Calculated properties

Q: What does DFT (r2SCAN) give for MgZr4Se8 (C2/m)?
A: The mean atomic volume is 24.7 Å^3/atom.

Q: What does DFT (r2SCAN) give for CaScGa2 (P4/mmm)?
A: The imaginary part of the interband dielectric function at 0.5 eV is 22, the imaginary part of the interband dielectric function at 0.75 eV is 30, the imaginary part of the interband dielectric function at 1 eV is 21, the imaginary part of the interband dielectric function at 1.25 eV is 20, the imaginary part of the interband dielectric function at 1.5 eV is 22 and the imaginary part of the interband dielectric function at 2 eV is 25.

Task: estimate the DFT (r2SCAN) result for La3YO6 (Ia-3).
Answer: first-order pressure coefficient of the electronic gap -4.6 meV/GPa, theoretical volumetric deformation potential of the energy gap 0.56 eV and bulk modulus under hydrostatic loading 123 GPa

Task: estimate the r²SCAN with spin–orbit coupling result for Zn2AlO2N (Cmc2_1).
Answer: energy separation of the spin-split valence bands 2 meV and spin splitting ΔCB 0.00 meV

Q: What does DFT (r2SCAN) give for Sr2RuPt3Ge4 (P-4m2)?
A: The G is 50.4 GPa, the Young's modulus (Y) is 132 GPa, the transverse contraction ratio is 0.31, the density is 9.92 g cm⁻³, the bulk modulus under hydrostatic loading is 116 GPa and the universal anisotropic index is 0.13.

Task: estimate the DFT (r2SCAN) result for Au7Zn (Fm-3m).
Answer: bandgap calculated with spin–orbit coupling (SOC) 0.00 eV

Task: estimate the DFT (r2SCAN) result for CaWN3 (C2/m).
Answer: stiffness matrix element C11 192 GPa, stiffness matrix element C12 95.9 GPa, stiffness matrix element C13 86.1 GPa, stiffness matrix element C22 217 GPa, stiffness matrix element C23 90.6 GPa and stiffness matrix element C33 179 GPa

Task: estimate the r²SCAN+rVV10 result for RbLiCdTe2 (I-4m2).
Answer: electron effective mass m* 0.20 mₑ

Task: estimate the DFT (r2SCAN) result for CdGaAsS (R3m).
Answer: hole effective mass in the ab plane 0.31 mₑ and hole effective mass along [001] 1.8 mₑ

Q: What does r²SCAN+rVV10 give for C11H14ClNO2 (P21)?
A: The theoretical lowest direct bandgap is 4.40 eV.

Q: What does r²SCAN+U give for ordered Sr2FeW0.2Mo0.8O6 (P-1)?
A: The hole effective mass along b is 1.5 mₑ.

Q: What does DFT (r2SCAN) give for Zn7Ga6 (R-3m)?
A: The CIELAB lightness L* is 95, the a* (CIELAB colour) is 0.00, the yellowness (b*) is 1 and the chroma (C*ab) is 1.

Q: What does r²SCAN+rVV10 give for Ba3YSe4 (Cmmm)?
A: The Ba 5d PDOS at EF (states/eV/Ba atom) is 0.40, the Y 4d PDOS at EF (states/eV/Y atom) is 0.68 and the Se 4p PDOS at EF (states/eV/Se atom) is 0.033.

Q: What does r²SCAN+rVV10 give for C2H6ClN3OS (P2_1/c)?
A: The hole effective mass along b is 1.7 mₑ and the a-axis hole effective mass is 2.5 mₑ.

Q: What does r²SCAN+rVV10 give for CsYCdSe3 (Cmcm)?
A: The ΔHf is -1.61 eV atom⁻¹.

Task: estimate the DFT (r2SCAN) result for TiPdCu2Zn (P21/m).
Answer: DOS at the Fermi level 0.51 per eV per atom